[r2SCAN meta-GGA] Ta1 V1 W3 in Cmcm: unscreened Drude ħω_p = 6.62 eV, minimum principal-axis bare plasma energy ħω_p,min = 5.83 eV, lowest volume plasmon energy Ep = 15.37 eV, −Re(ε)/Im(ε) at a wavelength of 633 nm = 0.08, absorptance averaged over the solar spectrum in the opaque limit = 36 %, visible light transmittance of a 10 nm film = 19 %
[r2SCAN meta-GGA] Au3 Cu1 Sc4 in R-3m: unscreened Drude ħω_p = 4.74 eV, minimum principal-axis bare plasma energy ħω_p,min = 4.52 eV, lowest volume plasmon energy Ep = 12.17 eV, −Re(ε)/Im(ε) at a wavelength of 633 nm = 0.55, absorptance averaged over the solar spectrum in the opaque limit = 41 %, visible light transmittance of a 10 nm film = 59 %
[r2SCAN meta-GGA] Co4 Si1 in I4/m: unscreened Drude ħω_p = 6.38 eV, minimum principal-axis bare plasma energy ħω_p,min = 6.25 eV, lowest volume plasmon energy Ep = 20.20 eV, −Re(ε)/Im(ε) at a wavelength of 633 nm = 0.37, absorptance averaged over the solar spectrum in the opaque limit = 32 %, visible light transmittance of a 10 nm film = 24 %
[r²SCAN+U] Cr1 O3 Pb1 in Pm-3m: unscreened Drude ħω_p = 2.65 eV, lowest volume plasmon energy Ep = 1.39 eV, width of the transparent window on the high-energy side of the plasmon = 0.00 eV, absorptance averaged over the solar spectrum in the opaque limit = 69 %, visible light transmittance of a 10 nm film = 82 %, absorptive part ε2 of the interband dielectric function averaged from 800 to 2500 nm = 9.4
[r2SCAN meta-GGA] Ag4 Pt7 in C2/m: unscreened Drude ħω_p = 4.74 eV, minimum principal-axis bare plasma energy ħω_p,min = 3.47 eV, lowest volume plasmon energy Ep = 23.72 eV, −Re(ε)/Im(ε) at a wavelength of 633 nm = 0.94, absorptance averaged over the solar spectrum in the opaque limit = 26 %, visible light transmittance of a 10 nm film = 24 %
[r2SCAN meta-GGA] In1 Pt2 Y6 in Immm: unscreened Drude ħω_p = 1.66 eV, lowest volume plasmon energy Ep = 12.48 eV, −Re(ε)/Im(ε) at a wavelength of 633 nm = 0.25, absorptance averaged over the solar spectrum in the opaque limit = 44 %, visible light transmittance of a 10 nm film = 31 %, spectral width of the hyperbolic regime = 0.00 eV
[r2SCAN meta-GGA] Au2 Sn1 Sr1 in P6_3/mmc: unscreened Drude ħω_p = 5.55 eV, minimum principal-axis bare plasma energy ħω_p,min = 2.71 eV, lowest volume plasmon energy Ep = 9.11 eV, −Re(ε)/Im(ε) at a wavelength of 633 nm = 0.73, absorptance averaged over the solar spectrum in the opaque limit = 36 %, visible light transmittance of a 10 nm film = 46 %
[r2SCAN meta-GGA] Ag1 Ca2 Pd1 in Fm-3m: unscreened Drude ħω_p = 5.68 eV, lowest volume plasmon energy Ep = 5.17 eV, −Re(ε)/Im(ε) at a wavelength of 633 nm = 1.7, absorptance averaged over the solar spectrum in the opaque limit = 30 %, visible light transmittance of a 10 nm film = 53 %, absorptive part ε2 of the interband dielectric function averaged from 800 to 2500 nm = 20
[r2SCAN meta-GGA] C4 Hf5 Ta1 in C2/m: unscreened Drude ħω_p = 2.92 eV, minimum principal-axis bare plasma energy ħω_p,min = 2.42 eV, lowest volume plasmon energy Ep = 21.24 eV, absorptance averaged over the solar spectrum in the opaque limit = 48 %, visible light transmittance of a 10 nm film = 31 %, spectral width of the hyperbolic regime = 0.00 eV
[r2SCAN meta-GGA] Al1 Pd12 Y3 in P4/mmm: unscreened Drude ħω_p = 3.70 eV, minimum principal-axis bare plasma energy ħω_p,min = 3.23 eV, lowest volume plasmon energy Ep = 9.49 eV, absorptance averaged over the solar spectrum in the opaque limit = 47 %, visible light transmittance of a 10 nm film = 19 %, spectral width of the hyperbolic regime = 0.00 eV
[r2SCAN meta-GGA] L21 Co2TaGa: unscreened Drude ħω_p = 3.27 eV, lowest volume plasmon energy Ep = 17.40 eV, absorptance averaged over the solar spectrum in the opaque limit = 53 %, visible light transmittance of a 10 nm film = 17 %, absorptive part ε2 of the interband dielectric function averaged from 800 to 2500 nm = 10
[r2SCAN meta-GGA] Al2 Au1 La2 in C2/m: unscreened Drude ħω_p = 2.40 eV, minimum principal-axis bare plasma energy ħω_p,min = 2.18 eV, lowest volume plasmon energy Ep = 12.21 eV, −Re(ε)/Im(ε) at a wavelength of 633 nm = 0.05, absorptance averaged over the solar spectrum in the opaque limit = 42 %, visible light transmittance of a 10 nm film = 24 %
[r2SCAN meta-GGA] Ga1 Mg1 Ni1 Rh1 in F-43m: unscreened Drude ħω_p = 5.29 eV, lowest volume plasmon energy Ep = 16.49 eV, −Re(ε)/Im(ε) at a wavelength of 633 nm = 0.13, absorptance averaged over the solar spectrum in the opaque limit = 41 %, visible light transmittance of a 10 nm film = 31 %, absorptive part ε2 of the interband dielectric function averaged from 800 to 2500 nm = 24
[r2SCAN meta-GGA] Au4Al3Sn in Pmm2: unscreened Drude ħω_p = 6.83 eV, minimum principal-axis bare plasma energy ħω_p,min = 5.19 eV, lowest volume plasmon energy Ep = 11.53 eV, −Re(ε)/Im(ε) at a wavelength of 633 nm = 0.71, absorptance averaged over the solar spectrum in the opaque limit = 24 %, visible light transmittance of a 10 nm film = 18 %
[r2SCAN meta-GGA] Ca4GeSb in P4/mmm: unscreened Drude ħω_p = 2.49 eV, lowest volume plasmon energy Ep = 0.83 eV, width of the transparent window on the high-energy side of the plasmon = 0.39 eV, absorptance averaged over the solar spectrum in the opaque limit = 70 %, visible light transmittance of a 10 nm film = 53 %, spectral width of the hyperbolic regime = 0.00 eV
[r2SCAN meta-GGA] Ir1 Ru2 in C2/m: unscreened Drude ħω_p = 8.06 eV, minimum principal-axis bare plasma energy ħω_p,min = 7.34 eV, lowest volume plasmon energy Ep = 9.90 eV, absorptance averaged over the solar spectrum in the opaque limit = 28 %, visible light transmittance of a 10 nm film = 6 %, spectral width of the hyperbolic regime = 0.00 eV
[r2SCAN meta-GGA] Zr3CP in Cmcm: unscreened Drude ħω_p = 3.17 eV, minimum principal-axis bare plasma energy ħω_p,min = 2.66 eV, lowest volume plasmon energy Ep = 19.01 eV, absorptance averaged over the solar spectrum in the opaque limit = 48 %, visible light transmittance of a 10 nm film = 28 %, spectral width of the hyperbolic regime = 0.00 eV
[r2SCAN meta-GGA] ordered VW1.5Mo1.5 in Immm: unscreened Drude ħω_p = 6.40 eV, minimum principal-axis bare plasma energy ħω_p,min = 5.72 eV, lowest volume plasmon energy Ep = 10.78 eV, −Re(ε)/Im(ε) at a wavelength of 633 nm = 0.11, absorptance averaged over the solar spectrum in the opaque limit = 35 %, visible light transmittance of a 10 nm film = 17 %
[r2SCAN meta-GGA] Cu1 Pd1 in R-3m: unscreened Drude ħω_p = 6.68 eV, minimum principal-axis bare plasma energy ħω_p,min = 6.08 eV, −Re(ε)/Im(ε) at a wavelength of 633 nm = 0.62, absorptance averaged over the solar spectrum in the opaque limit = 31 %, visible light transmittance of a 10 nm film = 26 %, spectral width of the hyperbolic regime = 0.00 eV
[r2SCAN meta-GGA] In7 Mg2 in P-31m: unscreened Drude ħω_p = 7.75 eV, minimum principal-axis bare plasma energy ħω_p,min = 7.16 eV, lowest volume plasmon energy Ep = 11.14 eV, −Re(ε)/Im(ε) at a wavelength of 633 nm = 2.0, absorptance averaged over the solar spectrum in the opaque limit = 12 %, visible light transmittance of a 10 nm film = 13 %
[r2SCAN meta-GGA] Er1 Sn2 Zn1 in P4/nmm: unscreened Drude ħω_p = 5.38 eV, minimum principal-axis bare plasma energy ħω_p,min = 4.13 eV, lowest volume plasmon energy Ep = 14.19 eV, absorptance averaged over the solar spectrum in the opaque limit = 38 %, visible light transmittance of a 10 nm film = 16 %, spectral width of the hyperbolic regime = 0.00 eV
[r2SCAN meta-GGA] Mo2 Rh1 in I4/mmm: unscreened Drude ħω_p = 6.45 eV, minimum principal-axis bare plasma energy ħω_p,min = 5.87 eV, lowest volume plasmon energy Ep = 10.44 eV, −Re(ε)/Im(ε) at a wavelength of 633 nm = 0.03, absorptance averaged over the solar spectrum in the opaque limit = 32 %, visible light transmittance of a 10 nm film = 9 %
[r2SCAN meta-GGA] ω-Nb: unscreened Drude ħω_p = 6.57 eV, minimum principal-axis bare plasma energy ħω_p,min = 5.65 eV, lowest volume plasmon energy Ep = 20.53 eV, −Re(ε)/Im(ε) at a wavelength of 633 nm = 0.31, absorptance averaged over the solar spectrum in the opaque limit = 30 %, visible light transmittance of a 10 nm film = 15 % [observed: Nb (Im-3m): plasma energy 7.21 eV (from infrared Drude fit, optical)]
[r2SCAN meta-GGA] Sr2Ir3PdSn4 in P-4m2: unscreened Drude ħω_p = 3.68 eV, minimum principal-axis bare plasma energy ħω_p,min = 2.15 eV, lowest volume plasmon energy Ep = 12.63 eV, −Re(ε)/Im(ε) at a wavelength of 633 nm = 0.56, absorptance averaged over the solar spectrum in the opaque limit = 37 %, visible light transmittance of a 10 nm film = 38 %